Q: What does DFT (r2SCAN) give for Ru-site Sb in amorphous Ru50Ti50 (mean over sites) (remark: this method missed its lab check; a learned potential made the glass; some hops end in hardly any well; sites were chosen for an easy hop of the host's atom)?
A: The activation energy of the vacancy hop relative to that of Ru itself (difference in barriers minus vacancy binding) is -0.65 eV.

Q: What does LAK on r²SCAN geometries give for an O atom (bonded to 1 In and 2 Ga; 3.12 Å from the defect) at an O vacancy (charge +2; the missing O was bonded to 3 In and 1 Ga; nearest metals In at 2.3 Å, In at 2.3 Å, Ga at 2.5 Å, In at 2.9 Å and Ga at 3.6 Å) in amorphous In-Ga oxide (In:Ga = 1:2) (remark: such values missed their lab check; a learned potential made the glass; includes a lasting rearrangement of the glass)?
A: The ¹⁷O quadrupole coupling constant (C_Q) is 3.98 MHz.

Task: estimate the DD-PBE0 on HSE06 geometries result for interstitial vanadium (V, which isn't a vacancy) in diamond-cubic Ge in Fd-3m (at the measured lattice, charge +2, spin 3/2, about Td symmetry).
Answer: total spin population on the Ge atoms 0.55 electrons and total spin population on the V atoms 2.45 electrons

Q: What does rev-vdW-DF2 give for Al(CH3)2* on Al/Co-terminated CoAl(110) precovered with 6.6 CO/nm² (0.91 nm² cell)?
A: The q_Bader(ads) is 0.93 e, the adsorbate-induced work function change is -0.42 eV and the highest-frequency harmonic mode of the adsorbate is 3017 cm-1.

Q: What does r²SCAN+rVV10 give for a free-standing (011) slab of polar orthorhombic (Pca21) ZrO2 with 8 cation layers (polar axis c, with 1 × (O replaced by NH) on each face per 38 Å² cell) (remark: not checked against measurements; it may have no barrier to the lower form; only metastable)?
A: The effective coordination number CN_eff for cation plane 7, starting from the surface with positive polarization charge is 6.5 and the effective coordination number CN_eff for cation plane 8, starting from the surface with positive polarization charge is 5.1.

Q: What does DFT (r2SCAN) give for an O atom (bonded to 4 Zn; to 5 Zn without the defect; 2.60 Å from the defect) at an O vacancy holding one H (charge +1; as H on metal; the missing O was bonded to 1 Ga and 2 Zn; nearest metals Zn at 1.7 Å, Zn at 1.9 Å, Ga at 2.4 Å, Zn at 2.8 Å and Zn at 2.8 Å) in amorphous gallium zinc oxide with an atomic Ga:Zn ratio of 1:5 (remark: such values missed their lab check; a learned potential made the glass)?
A: The ¹⁷O quadrupole coupling constant (C_Q) is -2.15 MHz and the EFG asymmetry parameter η is 0.35.

Q: What does rev-vdW-DF2 give for surface SiH3N(CH3)2 splitting into N(CH3)2 and SiH3, all adsorbed, on Co/Si-terminated CoSi(100) precovered with 2.6 acac per nm² (1.56 nm² cell, acac: acetylacetonate) (remark: this method missed its lab check on clean surfaces' barriers; it may split as it lands; only an estimate, as no saddle converged)?
A: The intrinsic activation energy of the surface step, from the adsorbed reactant is 1.49 eV.

Q: What does LC-ωPBE-D3(BJ)/SMD//B3LYP-D4 with no outer waters give for the aqueous conversion of [Zr(C4H4O4)(OH)2(H2O)2] (distorted octahedral, singlet, ligand bound by 2 carboxyl O) to [Zr(C4H5O4)(OH)3(H2O)2] (octahedral, singlet, ligand bound by 1 carboxyl O, protonated at carboxyl O) (balanced by liquid water; ligand, in any protonation state: succinate) (remark: not checked against measurements)?
A: The standard Gibbs energy change at 25 °C is 3.1 kJ/mol.